1. Ag2GeS2Te (Imm2, No. 44): HSE06+SOC intrinsic carrier density at 600 K 1.8e+15 cm⁻³, intrinsic carrier density at 900 K 1.1e+17 cm⁻³